Calculated properties

| formula | symmetry | method | bulk modulus B [GPa] |
|---|---|---|---|
| TaNbW6 | P4/mmm | HSE06 | 297 |